{"formula": "the 180° domain wall on (21-30) in wurtzite CdSe", "case": "an IDB* with a kink every 2½ cells, whose step moves those kinks, at -3% biaxial strain across the polar axis", "xc": "r2SCAN+rVV10", "d_mean(Cd) inside a domain [Å]": 2.618, "mean bond length d_av of Cd in the domain-wall layer [Å]": 2.615, "average bond distance around Cd in the transition state of domain-wall migration [Å]": 2.610}
{"formula": "electron-impact fragmentation of RhCl2(NH2) gas into the cation RhCl(NH2)⁺ and the atomic anion Cl⁻", "xc": "r2SCAN-D4//ωB97X-D3(BJ)", "remark": "not checked against measurements; a ground state's spin is unsure", "thermodynamic threshold energy at 0 K [eV]": 8.04}
{"formula": "dissociation of an isolated VF4 molecule into VF3 and F⁻ upon capture of a free electron", "xc": "B2GP-PLYP-D3(BJ)//ωB97X-D3(BJ)", "remark": "not checked against measurements; a structure keeps a stray imaginary mode", "thermodynamic threshold energy at 0 K [eV]": 1.29}
{"formula": "nonpolar orthorhombic Pbcn HfO2 co-doped with 3.12 cat.% Al and 3.12 cat.% Gd and charge-compensated by vacancies on 1.56% of the oxygen sites", "case": "stress-free, one quasi-random Hf30AlGdO63 cell", "xc": "r2SCAN+rVV10", "cell volume divided by the number of cation sites [Å^3]": 36.06}
{"formula": "isolated Al adatom on the bare GaN(10-10) surface", "xc": "DFT (PBEsol)", "remark": "the same calculation in r2SCAN+rVV10 missed its lab check on barriers", "hopping diffusion barrier E_hop along the lowest-barrier direction [eV]": 0.311, "ΔE_hop, second easiest direction [eV]": 1.419}
{"formula": "rhombohedral lithium niobate", "sg": "R3c", "case": "point defect Zn_Nb", "xc": "r2SCAN with HSE06 band edges", "q_min (lowest stable charge state) [e]": -3}
{"formula": "low-cristobalite SiO2(101) with 4.9 F per nm²", "case": "etch step (*O)3SiF + CF3(g) → (*O)2SiF• + *OCF3 (CF3• breaking the Si-O back bond, from the O side), 1.63 nm² cell", "xc": "ωB97M-V//r2SCAN+rVV10 with a CCSD(T) cluster correction", "remark": "not checked against measurements", "adsorption energy of the reactant in the initial state, negative when bound [eV]": -0.20}
{"formula": "[Mn(C4H4O6)(H2O)3](aq)", "case": "octahedral, sextet, ligand bound by 1 alcohol OH and 2 carboxyl O, protonated at alcohol O and coordinated alcohol O; ligand, in any protonation state: L-tartrate", "xc": "ωB97M-V/SMD//B3LYP-D4 with no outer waters", "highest occupied molecular orbital (HOMO) energy [eV]": -9.074, "energy of the lowest unoccupied molecular orbital (which may be diffuse) [eV]": 0.516, "continuum solvation energy [kJ/mol]": -312.6, "dipole moment [D]": 26.74}
{"formula": "monoclinic HfO2", "sg": "P21/c", "case": "vacancy of Hf, net spin 1 μB at charge -1 and 0 μB at charge -2, in a metastable form at charge -2", "xc": "DD-r2SCAN", "remark": "one charge is never the lowest (negative U)", "configuration coordinate displacement ΔQ for the -1/-2 transition [amu^½ Å]": 5.69, "ΔR_max between charge states -1 and -2 [Å]": 0.89}
{"formula": "a free-standing (-111) film of 6 cation layers cut from monoclinic (P21/c) HfO2", "case": "bare, doped with 1 Ce for Hf per 44 Å² cell, dopants in the outermost cation layer", "xc": "r2SCAN on r2SCAN+rVV10 geometries", "remark": "the same calculation in r2SCAN+rVV10 missed its lab check", "segregation energy from the film's middle (negative if favorable) [eV per Ce]": -1.218}
{"formula": "regular O atom near the interface of amorphous Al2O3 on ZnO(11-20)", "case": "1.3 Å into the amorphous Al2O3 from interface 2, total charge +1, reaction: O-H → H on another O, sought towards the channel's middle", "xc": "HISS", "remark": "one path at one site in one model; not checked against measurements", "reverse energy barrier [eV]": 0.56}
{"formula": "substrate-free Hf0.5Zr0.5O2 film 8 cation layers thick, cut parallel to the (001) plane of the tetragonal P42/nmc crystal", "case": "indexed on a 3.6 × 3.6 × 5.2 Å cell, Hf and Zr in alternate planes, bare", "xc": "one-shot HSE06 on r2SCAN+rVV10 orbitals and geometries", "remark": "not checked against measurements", "surface energy σ (mean of both faces) [J/m^2]": 1.30, "relative energy ΔE referenced to monoclinic P21/c bulk [meV per cation]": 385.3, "energy of the uncleaved crystal above the bulk monoclinic phase (space group P21/c) [meV per cation]": 125.5}
{"formula": "Sc/Ta co-substituted anatase TiO2 with 1 Sc and 1 Ta on the Ti sublattice per 16 f.u.", "case": "lowest arrangement found, stress-free, space group Pmm2, the ideal anatase cell's axes a ≤ b", "xc": "DFT-LDA", "remark": "not checked against measurements; includes local shifts around the defects", "average polar displacement of Ti along a [Å]": 0.000, "polar displacement parallel to b averaged over titanium sites [Å]": 0.000, "mean Ti polar displacement along the c axis [Å]": 0.001, "ionic polarization calculated from formal charges [μC/cm²]": 0.3}
{"formula": "gas-phase dissociation Hacac⁻ → CH3C(O)CHC(CH2)OH⁻ + H", "case": "parent molecule: acetylacetone (enol)", "xc": "ωB97M-V//ωB97X-D3(BJ)", "remark": "not checked against measurements; more diffuse functions might bind the anion more; the ion is at best metastable; a dipole-bound anion wouldn't show in this basis", "0 K dissociation energy [eV]": 1.64}
{"formula": "(Zn + F)-doped rutile TiO2 (8-f.u. cell, 1 Ti replaced with Zn, 2 O replaced with F)", "case": "lowest arrangement found, stress-free, space group C2/m", "xc": "HSE06 on r2SCAN+rVV10 geometries", "remark": "not checked against measurements", "calculated band-gap energy [eV]": 3.75}
{"formula": "B4 zinc oxide", "case": "point defect Se_O, charge +1, spin 1/2, about C1 symmetry", "xc": "PBEsol on HSE06 geometries", "sum of O atomic spin populations [electrons]": 0.54, "sum of Se atomic spin populations [electrons]": 0.27, "sum of Zn atomic spin populations [electrons]": 0.19}
{"formula": "substrate-free ZrO2 film with a thickness of 8 cation layers, cut parallel to the (110) plane of the polar Pca21 crystal", "case": "polar axis c, in-plane lattice relaxed, with areas as cut, bare", "xc": "one-shot HSE06 on r2SCAN+rVV10 orbitals and geometries", "remark": "not checked against measurements", "surface energy σ (mean of both faces) [J/m^2]": 1.52, "relative energy ΔE referenced to monoclinic P21/c bulk [meV per cation]": 501.9, "energy of the uncleaved crystal above the bulk monoclinic phase (space group P21/c) [meV per cation]": 62.4}
{"formula": "a-Ga2O3", "case": "one He atom, at one cell's bottleneck, in a ring of 5 Ga and 5 O atoms, centred 1.52 Å from the nearest atom of the undisturbed glass, closest contact He to O 1.98 Å", "xc": "r2SCAN on r2SCAN+rVV10 geometries", "remark": "not checked against measurements; a learned potential made the glass", "permeation barrier (highest point on the lowest-barrier path through the glass, relative to the free gas) [eV]": 1.86, "activation energy for diffusion, from the most stable site to the top of the easiest path through the glass [eV]": 1.69}
{"formula": "hydroxylated α-Al2O3(1-102), with 4.1 terminal OH and 4.1 bridging OH per nm²", "case": "surface Al atom (bonded to 5 O; 1.8 Å below the surface's top heavy atom; one of 5 alike)", "xc": "PBEsol ΔSCF on r2SCAN+rVV10 geometries", "remark": "its calibration, in a metal, may not carry over", "E_B(Al 2p3/2) (E_vac = 0, calibrated to one experimental line) [eV]": 79.16}
{"formula": "diamond cubic Si", "sg": "Fd-3m", "case": "As on Si's site next to a vacancy of Si, charge 0, spin 1/2, about Cs symmetry, nucleus: Si with 4 Si at 2.36 Å, 5.91 Å from the atom with the most spin", "xc": "r2SCAN on HSE06 geometries", "Voronoi spin population of the atom [electrons]": 0.016}
{"formula": "elementary step CHCHC* → CCHC* + H* on CN-covered Rh(111) with 2.0 preadsorbed CN per nm²", "case": "1.01 nm² cell", "xc": "harmonic transition-state theory on r2SCAN+rVV10//rev-vdW-DF2", "remark": "the same calculation in rev-vdW-DF2 missed its lab check on clean surfaces' barriers; the slab's lower magnetic state isn't used", "lg(k_fwd/s⁻¹) at 200 °C": 5.3, "lg(k_fwd/s⁻¹) at 300 °C": 6.7, "lg(k_fwd/s⁻¹) at 400 °C": 7.6, "log10 k_b (s⁻¹ per site, unit coverages) at 300 °C": 9.1}
{"formula": "formation of [Hf(CH4N2O)(OH)4(H2O)] and H2O from [Hf(OH)4(H2O)2] and CH4N2O in aqueous solution", "case": "ligand, in any protonation state: urea", "xc": "DLPNO-CCSD(T)/CBS//B3LYP-D4 plus ωB97M-V/SMD solvation with no outer waters", "remark": "not checked against measurements, and ωB97M-V/SMD's mean absolute error on binding constants is 8.1 log units", "logarithm of the equilibrium constant (log_10 K) at 25 °C": 1.5}
{"formula": "Mo(110) slab with a p(2×1) array of O adatoms in threefold-coordinated hollows (½ monolayer)", "case": "C atom (bonded to 2 H and 2 C; one of 2 alike) of intact adsorbed (benzene)(1,3-cyclohexadiene)ruthenium, coverage 0.89 per nm²", "xc": "r2SCAN ΔSCF on r2SCAN+rVV10 geometries", "remark": "not checked against measurements; partly dissociated, with a bond stretched by over 18%; at best metastable, as a reacted form is lower; the hole is probably overscreened in this small cell; a charge-transfer final state, so the main line may lie higher", "core-level C 1s binding-energy shift (relative to C bonded to 2 H and 2 C in gaseous Ru(C6H6)(chd), after adding the adsorbate-free surface's work function) [eV]": 0.31, "final-state (screening) part of the C 1s shift (relative to C bonded to 2 H and 2 C in gaseous Ru(C6H6)(chd), after adding the adsorbate-free surface's work function) [eV]": -1.43}
{"formula": "the reaction CH2CHCH* → CHCHCH* + H* on Si-terminated TaSi2(10-12)", "xc": "rev-vdW-DF2", "remark": "this method missed its lab check", "energy barrier for the surface reaction from the adsorbed initial state [eV]": 0.67}
{"formula": "the reaction SiHOC(CH3)(CHC(CH3)(O))* → SiOC(CH3)(CHC(CH3)(O))* + H* on Si-terminated PtSi(011) (axes b < a < c)", "xc": "rev-vdW-DF2", "remark": "not checked against measurements", "surface reaction energy ΔE, each adsorbate in its own cell [eV]": -0.10}
{"formula": "titanium copper silicide TiCuSi", "sg": "Pnma", "case": "r2SCAN structure, axes b < a < c", "xc": "HSE06 hybrid DFT", "ballistic-limit conductance per cross-sectional area, current crossing the (001) plane [×10¹⁵ S/m²]": 0.332, "ballistic-limit conductance per cross-sectional area, current crossing the (100) plane [×10¹⁵ S/m²]": 0.459, "ballistic-limit conductance per cross-sectional area, current crossing the (010) plane [×10¹⁵ S/m²]": 0.361, "ballistic-limit conductance per cross-sectional area, current crossing the (110) plane [×10¹⁵ S/m²]": 0.380, "ballistic-limit conductance per cross-sectional area, current crossing the (101) plane [×10¹⁵ S/m²]": 0.430, "ballistic-limit conductance per cross-sectional area, current crossing the (011) plane [×10¹⁵ S/m²]": 0.356}
{"formula": "indium zinc oxide (amorphous, 2 In per 1 Zn)", "case": "H atom (neighbours Zn at 1.71 Å (which has 4 O), In at 1.87 Å (4 O); nearest O at 2.70 and 2.76 Å) at an O vacancy holding two H (charge 0; as two H on metals; the missing O was bonded to 2 In and 2 Zn; nearest metals In at 2.1 Å, Zn at 2.2 Å, Zn at 2.3 Å, In at 2.3 Å and Zn at 3.3 Å)", "xc": "LAK on r2SCAN geometries", "remark": "such values missed their lab check, which had only other elements; a learned potential made the glass", "²H NMR quadrupolar coupling parameter C_Q [MHz]": 0.078, "electric field gradient asymmetry parameter": 0.10}
{"formula": "aqueous conversion of [Bi(HO2)2(H2O)4]⁺ (octahedral, singlet, ligand bound by 2 O, protonated at O ×2) to [Bi(HO2)2(H2O)6]⁺ (dodecahedral, singlet, ligand bound by 2 O, protonated at O ×2)", "case": "balanced by liquid water; ligand, in any protonation state: peroxide", "xc": "ωB97M-V/SMD//B3LYP-D4 with 12 explicit outer waters and a learned potential's vibrations", "remark": "not checked against measurements; unsure by about 10 kJ/mol", "standard Gibbs energy change at 25 °C [kJ/mol]": 3.0}
{"formula": "the gas-phase dissociation Al(O2CH) → Al + O2CH", "xc": "ωB97M-V//ωB97X-D3(BJ)", "remark": "not checked against measurements", "bond strength (BDE, 0 K) [eV]": 5.52}
{"formula": "an O vacancy near the interface of amorphous SiO2 on β-Ga2O3(-201)", "case": "1.0 Å into the β-Ga2O3 from interface 1, total charge 0, reaction: the O vacancy + H2 → 2 H on its cations", "xc": "r2SCAN meta-GGA", "remark": "one path at one site in one model; a lower spin state wasn't relaxed; not checked against measurements", "energy of the final state relative to the initial state [eV]": -3.52}
{"formula": "bare (0001) face of ruthenium", "case": "reaction Ru(chd)(CO)3 → C9H7O3Ru* + H* (by C-H scission; Ru(chd)(CO)3 = tricarbonyl(1,3-cyclohexadiene)ruthenium) at a full inhibitor layer of butanal (bound by butanal → C4H7O* + ½ H2; 3.8 per nm²), 1.57 nm² cell", "xc": "optB88-vdW//r2SCAN+rVV10", "remark": "not checked against measurements; a product has no bond to the surface, and might desorb; the inhibitors move aside, over an unknown barrier", "ΔE_rxn (separated reactants → adsorbed products) [eV]": 0.04}
{"formula": "shorted TiN/BaTiO3/TiN ferroelectric capacitor (tetragonal P4mm film, all layers (001)-oriented)", "case": "17 cation planes thick, ending in TiO2, rock-salt TiN strained to fit the film, abrupt single-domain model", "xc": "r2SCAN+rVV10", "remark": "not checked against measurements", "mean out-of-plane polar shift between the cation and anion sublattices in the bulk [Å]": 0.14}